Calculated properties

When orthorhombic InS2H (space group Pmn2_1) is calculated with a fit to the RPA's screening (on r²SCAN's bands), the screening parameter is 1.23 Å⁻¹.

We ran r2SCAN on orthorhombic In2NiMg2Ca (space group Cmcm) and found that its mean atomic volume is 22.4 Å3/atom.

When orthorhombic HgF2 (space group Pnma) is calculated with HSE06, the calculated electronic band gap is 2.66 eV.

We ran PBEsol with the coupling to phonons on cubic Sn3Li (space group Pm-3m) and found that its Sommerfeld coefficient is 9.23 mJ/(mol K²).

We ran r²SCAN+rVV10 on triclinic Ga4Rb4SiBr12 (space group P1) and found that its calculated density is 3.65 g/cm3 and its atomisation energy per atom is 3.09 eV atom⁻¹.

We ran HSE06 on CsTaB6O12 (space group R-3) and found that its calculated electronic band gap is 6.43 eV.

When YbBeF4 (space group I41/a) is calculated with r2SCAN, the rigidity modulus is 41 GPa and the E-modulus is 107 GPa.

When SrCdSn2O6 (space group R3) is calculated with r2SCAN, the formation energy from the elements is -2.03 eV atom⁻¹.

We ran r2SCAN on Rh3BeH (space group P4/mmm) and found that its electrical resistivity of a square nanowire 8 nm wide at room temperature (r2SCAN) is 21.7 μΩ cm.

We ran HSE06 on Be2AuInTe4 (space group I-4) and found that its calculated electronic band gap is 1.45 eV.

We ran HSE06 on Na2SO4 (space group C2) and found that its total (electronic + ionic) dielectric constant is 6.5. In the lab, Na2SO4 (Fddd) shows a static permittivity of 7.9 (298 K).

We ran r2SCAN on monoclinic Cd2P2O7 (space group C2/m) and found that its formation energy from the elements is -2.12 eV atom⁻¹.

We ran HSE06 on orthorhombic RbCsS (space group Pnma) and found that its calculated smallest direct band-gap energy E_g,dir is 3.32 eV.

When tetragonal Bi4Sr3I2 (space group I4/mmm) is calculated with rev-vdW-DF2, the mean atomic volume is 36.1 Å3/atom.

When tetragonal ScBiBa2O5 (space group I4mm) is calculated with mBJ, the calculated offset of the smallest direct gap above E_g from the modified Becke–Johnson (mBJ) potential is 0.42 eV.

We ran PBEsol on tetragonal IrKB (space group P4/nmm) (wavelength: 633, thickness: 10) and found that its smallest principal value of ħω_p is 1.24 eV, its plasma frequency anisotropy ω_p,mid/ω_p,max along the principal axes is 1, its reflectivity at 633 nm is 20 %, its negative of the ratio of the real to the imaginary part of the permittivity at 633 nm is 0.00, its CIE L* is 52 and its red–green coordinate a* is -5.

We ran r2SCAN on antiperovskite Sc3InC (space group Pm-3m) (remark: only rough, in a semimetal) and found that its plasma frequency anisotropy ω_p,mid/ω_p,max along the principal axes is 1.

When rhombohedral Be7Os2Si2B (space group R3m) is calculated with r2SCAN, the mean atomic volume is 9.0 Å3/atom.

We ran r2SCAN on tetragonal TlAu2Ba2 (space group P4/mbm) and found that its mean atomic volume is 32.0 Å3/atom.

When tetragonal PdNaN (space group P4/mmm) is calculated with r²SCAN+rVV10, the calculated density is 5.12 g/cm3, the atomisation energy per atom is 3.28 eV atom⁻¹ and the density of states at the Fermi level is 0.374 per eV per atom.

When rhombohedral MgLi4P2 (space group R3m) is calculated with HSE06, the calculated smallest direct band-gap energy E_g,dir is 2.66 eV, the calculated density is 1.80 g/cm3 and the formation energy ΔE_cp relative to the most competing phases is 18 meV per atom.

When cubic Rh2YLu (space group Fm-3m) is calculated with r2SCAN, the calculated density is 10.14 g/cm3, the formation energy ΔE_cp relative to the most competing phases is 8 meV per atom, the atomisation energy per atom is 5.77 eV atom⁻¹ and the density of states at the Fermi level is 0.37 per eV per atom.

When NaYPt2As2 (space group P63/mmc) is calculated with linear response in PBEsol, the electron-phonon coupling parameter λ_el-ph is 1.05.

We ran r2SCAN on triclinic TaIn3F6 (space group P-1) and found that its magnetization M is 0.00 μB/atom.